Calculated properties

Si(100)-(2×1):H with one H bonded to each Si of every dimer, band of the bend of CH bonded to two C and Hf (mixed with the C-C stretch of CH bonded to two C and Hf; the 3rd highest in wavenumber of 6 such; 6 modes per cell) at the reacting site after the step Si-H* + Hf(MeCp)2Me(OMe) → Si-Hf(MeCp)2(OMe)* + CH4, 1.2 nm² cell
functional: r2SCAN+rVV10
remark: the product may have lower forms
intensity-weighted ⟨ν̃_harm⟩: 1066 cm⁻¹
harmonic wavenumber with deuterium substituted for hydrogen: 844 cm⁻¹

β-Si<sub>3</sub>N<sub>4</sub>(0001) functionalized with NH<sub>2</sub> at 6.0/nm² and NH at 6.0/nm², band of the C-C stretch of CH3 bonded to C (mixed with the rock of CH3 bonded to C; the 2nd highest in wavenumber of 3 such; 2 modes per cell) at the reacting site after the step N-H* + Mo(NtBu)2(NMe2)2 → N-Mo(NtBu)2(NMe2)* + HNMe2, 1.5 nm² cell
functional: r2SCAN+rVV10
remark: such values missed their lab check in r2SCAN+rVV10; the product may have lower forms
intensity-weighted ⟨ν̃_harm⟩: 917 cm⁻¹
harmonic wavenumber with deuterium substituted for hydrogen: 739 cm⁻¹

hydroxylated (101) face of α-cristobalite SiO<sub>2</sub> with 4.9 OH nm⁻² present as single silanols, band of the Si-O stretch of OH bonded to Si (one mode per cell) at the reacting site after the step O-H* + RuCp2 → O-Ru(C5H5)* + CpH, 1.6 nm² cell
functional: PBEsol
remark: such values missed their lab check in r2SCAN+rVV10; the product may have lower forms
harmonic vibrational wavenumber ν̃: 905 cm⁻¹

OH-terminated monoclinic HfO<sub>2</sub>(001) (7.6 bridging OH nm⁻²), band of the bend of OH bonded to two Hf (mixed with the antisymmetric Hf-O stretch of O bonded to three Hf; the 3rd highest in wavenumber of 4 such; 2 modes per cell) at the reacting site after the step O-H* + O-HfCl3* → (O)2HfCl2* + HCl (earlier: HfCl4 binds at O-H and loses Cl as HCl; one surface proton had also moved), 1.1 nm² cell
functional: r2SCAN+rVV10
remark: such values missed their lab check in r2SCAN+rVV10; the product may have lower forms
intensity-weighted ⟨ν̃_harm⟩: 740 cm⁻¹

wurtzite GaN, Fe<sub>Ga</sub>-Be<sub>i</sub> pair, charge +1, Cs symmetry, local vibrational mode: the 2nd highest of 7
functional: PBEsol at r2SCAN's lattice
remark: may lie within the host's longitudinal optical band
ω<sub>harm</sub>: 766 cm⁻¹

A-La<sub>2</sub>O<sub>3</sub>, Si<sub>La</sub>, charge +1, nearly C3v symmetry, local vibrational mode: the 2nd highest of 3, mostly of atoms other than the defect's Si
functional: HSE06 at r2SCAN's lattice
remark: its lab check passed, but had no case like this
ω<sub>harm</sub>: 811 cm⁻¹

corundum (Al<sub>2</sub>O<sub>3</sub>), C<sub>Al</sub>-C<sub>Al</sub> pair, charge +4, Ci symmetry, local vibrational mode: the 3rd highest of 6, shared by the defect's C and C
functional: r2SCAN
remark: its lab check passed, but had no case like this
ω<sub>harm</sub>: 1308 cm⁻¹
wavenumber ν̃ in the harmonic approximation with both defect C atoms labelled with C-13 instead of C-12: 1270 cm⁻¹

amorphous InGaZnO<sub>4</sub> surface carrying 6.9 × 10¹⁴ OH/cm², band of the twist of SiH2 bonded to two O (one mode per cell) at the reacting site after the step O-SiH3* + H2O → O-SiH2(OH)* + H2 (earlier: SiH3(NiPr2) binds at O-H and loses NiPr2 as HNiPr2), 1.2 nm² cell
functional: r2SCAN+rVV10
remark: such values missed their lab check in r2SCAN+rVV10; one small patch, and a learned potential made the glass; the product may have lower forms
harmonic vibrational wavenumber ν̃: 730 cm⁻¹
harmonic wavenumber with deuterium substituted for hydrogen: 542 cm⁻¹

cubic diamond (C), Al<sub>C</sub>-N<sub>C</sub> pair, charge -2, Cs symmetry, local vibrational mode: the only one
functional: RPBE at r2SCAN's lattice
harmonic wavenumber for a supercell of 96 lattice sites with single-k-point sampling: 1516 cm⁻¹

Si<sub>0.5</sub>Ge<sub>0.5</sub>(100)-(2×1) at 1 ML H coverage (one H on each dimer atom), band of the antisymmetric C-H stretch of CH3 bonded to N (the lower in wavenumber of 2 such; 5 modes per cell) at the reacting site after the step Si-H* + Hf(NEtMe)4 → Si-Hf(NEtMe)3* + HNEtMe, 1.2 nm² cell
functional: PBEsol
remark: one random arrangement of the alloy; the product may have lower forms
intensity-weighted ⟨ν̃_harm⟩: 2915 cm⁻¹

zinc blende InP, Mg<sub>In</sub>-H<sub>i</sub> pair, charge 0, C3v symmetry, local vibrational mode: the highest of 8, mainly a stretch of P-H
functional: PBEsol at r2SCAN's lattice
remark: the cell may be too small
harmonic wavenumber for a supercell of 64 lattice sites with single-k-point sampling: 2370 cm⁻¹

bare Cu(111) surface, band of the bend of CH bonded to two C and Ru (mixed with the skeletal bend at CH bonded to two C and Cu; bend of CH bonded to two C and Cu; the 6th highest in wavenumber of 6 such; 6 modes per cell) at the reacting site after the step RuCp2 → Ru(C5H5)* + C5H5*, 0.9 nm² cell
functional: rev-vdW-DF2
remark: such values missed their lab check in r2SCAN+rVV10; the product may have lower forms
intensity-weighted ⟨ν̃_harm⟩: 781 cm⁻¹